TASK gives H_i point defect near the interface of a-Al<sub>2</sub>O<sub>3</sub> on a-InGaZn<sub>4</sub>O<sub>7</sub> (z = 0.8 Å into a-Al<sub>2</sub>O<sub>3</sub> (z = 0 at interface 1), nearest bonded atoms 1 O at q = +1 and 1 Ga at q = -1) (remark: one site in one model; includes a wider rearrangement of the stack; the same calculation in HSE06 missed its lab check) a transition level above valence band of amorphous InGaZn4O7 (+1/-1) of 2.16 eV.